Simulation summary

Crystal, Symmetry, System, Method, Remark, Result
Al₆Ni₂CoRu₃, Amm2, "silver at the ruthenium position (next to 8 Al, 2 Co, 1 Ni and 3 Ru), 1/6 substitution", vdW-DF3-opt2, doubtful: it includes the strain energy of another functional's geometry, substitutional energy 1.33 eV
Ba2Ag2AsSb, P-6m2, "Ge substituting for As, 1 in 4", MACE-MPA-0 (machine-learned potential), -, substitutional energy 1.20 eV
SnNiNb, P6₃/mmc, "neutral vacancy on the tin sublattice, 36-atom host supercell", PBEsol, -, DOS within ~0.4 eV of E_F 0.868 states/eV per atom
CsFe2SbP, Cmcm, -, HISS, -, DOS within ~0.4 eV of E_F 0.265 states/eV per atom; spin polarization ratio near the Fermi energy 94.26 %; highest spin magnetic moment among all atomic sites 2.727 μ_B
Nb₂CN, P3m1, "(112̄0) surface, d_slab = 6.2 Å", HISS, doubtful: it includes the strain energy of another functional's geometry, surface formation energy 2.77 J m⁻²
ordered Mg₀.₅Cd₀.₅S₀.₇₅Te₀.₂₅, P3m1, -, r²SCAN, -, calculated band gap 0.67 eV
KHBr₂, P6₃/mmc, "(112̄0) surface, d_slab = 7.7 Å", HSEsol, -, E_vac − E_CBM 1.52 eV
In₃Au₄Sb₃, P3m1, "(112̄0) surface, d_slab = 4.6 Å", HSE06, -, work function Φ 4.32 eV